According to r2SCAN meta-GGA, orthorhombic Mg2Ir2LiZn3 (space group C222, #21) has a formation enthalpy of -0.32 eV/atom.
According to r2SCAN meta-GGA, trigonal Fe2Al (space group P-3m1, #164) has a formation enthalpy of -0.23 eV/atom.
According to HSE06 hybrid DFT, tetragonal Nb3Ag2 (space group I4/mmm, #139) (remark: doubtful: it includes the strain energy of another functional's geometry) has a formation enthalpy of 0.12 eV/atom.
At the DFT-LDA level, rhombohedral Zn2Ta3NbN8 (space group R-3m, #166) shows a formation enthalpy of -1.36 eV/atom.
At the r2SCAN meta-GGA level, orthorhombic CoPt6Ni5 (space group Cmmm, #65) shows a formation enthalpy of -0.14 eV/atom.
At the DFT (PBEsol) level, Ga2SSeTe (space group Cm) shows a formation enthalpy of -0.47 eV/atom.
According to DFT (PBEsol), tetragonal Ta4NbIr5 (space group P4/mmm, #123) has a formation enthalpy of -0.58 eV/atom.
At the r2SCAN meta-GGA level, monoclinic SnSiGeSe6 (space group C2, #5) shows a formation enthalpy of -0.36 eV/atom.
At the HSE06 hybrid DFT level, monoclinic Pd3AsSe (space group C2/m, #12) (remark: doubtful: it includes the strain energy of another functional's geometry) shows a formation enthalpy of -0.37 eV/atom.
At the DFT-LDA level, Rh2CoAl (space group Fm-3m) (remark: doubtful: it includes the strain energy of another functional's geometry) shows a formation enthalpy of -0.40 eV/atom.
At the SevenNet-0 (machine-learned potential) level, tetragonal PtRhNiAl3 (space group I4/mmm, #139) shows a formation enthalpy of -0.90 eV/atom.
At the PET-OMAD-S (machine-learned potential) level, monoclinic ScBiS2 (space group C2/c, #15) shows a formation enthalpy of -1.29 eV/atom.
At the SCAN+rVV10 level, orthorhombic Ca2CoCuO4 (space group Cmmm, #65) (remark: doubtful: it includes the strain energy of another functional's geometry) shows a formation enthalpy of -2.06 eV/atom.
According to rVV10, NbSe2Br2 (space group C2/m) has a formation enthalpy of -0.89 eV/atom.
According to PET-OMat-S (machine-learned potential), monoclinic NiAu2Sn4 (space group C2/m, #12) has a formation enthalpy of -0.19 eV/atom.
According to optPBE-vdW, monoclinic TaSnPt2Se8 (space group Pm, #6) has a formation enthalpy of -0.44 eV/atom.
At the r2SCAN meta-GGA level, trigonal KAgRuCl6 (space group P312, #149) shows a formation enthalpy of -1.05 eV/atom.
According to r2SCAN+rVV10, orthorhombic Cu3ZnAl2 (space group Imma, #74) (remark: doubtful: it includes the strain energy of another functional's geometry) has a formation enthalpy of -0.19 eV/atom.
According to HSE06+D3(BJ), rhombohedral RhSb3S8 (space group R-3m, #166) (remark: doubtful: it includes the strain energy of another functional's geometry) has a formation enthalpy of -0.35 eV/atom.
According to TM, tetragonal Y2ScAlN4 (space group I-4, #82) (remark: doubtful: it includes the strain energy of another functional's geometry) has a formation enthalpy of -1.40 eV/atom.
At the MACE-MPA-0 (machine-learned potential) level, Y3MnAl3Ge2 (space group P-62m) shows a formation enthalpy of -0.64 eV/atom.
At the DFT (PBEsol) level, tetragonal Cd3Zn2SeTe4 (space group I-4m2, #119) shows a formation enthalpy of -0.41 eV/atom.
According to MACE-MPA-0+D3(BJ) (machine-learned potential), tetragonal Sr2CuGaO3S (space group P4/nmm, #129) has a formation enthalpy of -2.19 eV/atom.
According to DFT (PBEsol), CdZnSi2As4 (space group I-4) has a formation enthalpy of -0.12 eV/atom.
According to r2SCAN meta-GGA, rhombohedral Ga7P3As4 (space group R3m, #160) has a formation enthalpy of -0.48 eV/atom.
At the MS-B86bl level, orthorhombic V2Pd3 (space group Cmcm, #63) (remark: doubtful: it includes the strain energy of another functional's geometry) shows a formation enthalpy of -0.24 eV/atom.
According to vdW-DF3-opt1, monoclinic InGeTe3 (space group P2_1/m, #11) (remark: doubtful: it includes the strain energy of another functional's geometry) has a formation enthalpy of -0.09 eV/atom.
According to vdW-DF2, rhombohedral HfTaCN (space group R-3m, #166) (remark: doubtful: it includes the strain energy of another functional's geometry) has a formation enthalpy of -1.01 eV/atom.
According to mBEEF, Ta3Pd (space group Pm-3n) has a formation enthalpy of -0.21 eV/atom.
At the HSE06 hybrid DFT level, orthorhombic Ca2Ti2SO5 (space group Fmm2, #42) shows a formation enthalpy of -3.00 eV/atom.
According to PET-MAD-S 1.6 (machine-learned potential), trigonal BaCaZn2Sn2 (space group P-3m1, #164) (remark: doubtful: it relaxed to a cell whose proportions differ from the given one's by over 8%) has a formation enthalpy of -0.63 eV/atom.
According to PET-OMat-S (machine-learned potential), cubic PbTe2 (space group Pa-3, #205) has a formation enthalpy of -0.23 eV/atom.